Calculated properties

Formula; Symmetry; Case; Theory; Remark; Result
bixbyite In2O3; Ia-3; Cu on In's site, charge -1, spin 1/2, on the In site with 6 O at a mean 2.19 Å, about C2 symmetry; r2SCAN on HSE06 geometries; -; "sum of Cu atomic spin populations 0.68 electrons; sum of In atomic spin populations 0.00 electrons; sum of O atomic spin populations 0.33 electrons"
diamond cubic silicon; -; Zn–Cu defect pair (Zn(Si)–Cu(i)), 0 charge state, S = 1/2, symmetry close to Cs; DD-PBE0 on HSE06 geometries; -; "sum of Cu atomic spin populations 0.06 electrons; sum of Si atomic spin populations 0.86 electrons; sum of Zn atomic spin populations 0.08 electrons"
tetragonal SrTiO3; I4/mcm; Cu on Ti's site, charge -1, spin 1, about C1 symmetry; PBEsol on HSE06 geometries; some of the distortion may be the host's own; "sum of Cu atomic spin populations 0.92 electrons; sum of O atomic spin populations 1.00 electrons; sum of Sr atomic spin populations -0.02 electrons; sum of Ti atomic spin populations 0.11 electrons"
monoclinic hafnium oxide; -; interstitial Cu atom (Cu(i)), defect charge 0, electron spin 1/2, point symmetry ~C1; r2SCAN on HSE06 geometries; this charge is never the stable one; "sum of Cu atomic spin populations 0.27 electrons; sum of Hf atomic spin populations 0.37 electrons; sum of O atomic spin populations 0.36 electrons"